Simulation summary

crystal & system & theory & remark & ¹⁷O quadrupolar coupling constant C_Q [MHz] \\
\hline
underdense amorphous InGaZnO$_{4}$ of density 5.24 g/cm³ & O atom (bonded to 1 In, 1 Ga and 1 Zn at 1.83 to 2.05 Å), pristine structure from quench run 3 & LAK on r²SCAN geometries & such values missed their lab check; a learned potential made the glass & 4.45 \\